With HSE06, we obtain for interstitial O near the SiO2/Si0.75Ge0.25(110) interface, with the Si0.75Ge0.25 strained to Si (0.3-Å depth in Si0.75Ge0.25 relative to interface 1, 2 Si first neighbours at q = 0 versus 2 at q = -2) (remark: one site in one model; one charge is only metastable; its rebonding leaves an atom further out short of a bond; this method missed its lab check) a Franck–Condon (vertical) charge transition level, -1 → -2, above the Si0.75Ge0.25 valence band edge of 1.15 eV, an E_relax after vertical transition (-1 → -2) of 0.23 eV, a Franck–Condon (vertical) charge transition level, -2 → -1, above the Si0.75Ge0.25 valence band edge of 0.70 eV, an E_relax after vertical transition (-2 → -1) of 0.22 eV and a total mass-weighted displacement, -1/-2 of 1.4 amu^½ Å.